First-principles data

[r2SCAN+D4] S (P3121): density ρ = 2.10 g cm⁻³, ΔE vs. competing phases = 42 meV atom⁻¹; vs measured: S (α-S8, Fddd): density = 2.069 g/cm³
[r²SCAN] Co3B2 (P21/c): density ρ = 7.95 g cm⁻³, ΔE vs. competing phases = 36 meV atom⁻¹, cohesive energy Ec = 5.51 eV/atom, N(EF) = 0.32 per eV per atom
[r²SCAN] BaFe4O7 (Pmmn): density ρ = 4.98 g cm⁻³, ΔE vs. competing phases = 43 meV atom⁻¹, cohesive energy Ec = 5.32 eV/atom
[r2SCAN+U] LiCuO2 (I41/a): density ρ = 4.65 g cm⁻³, ΔE vs. competing phases = 65 meV atom⁻¹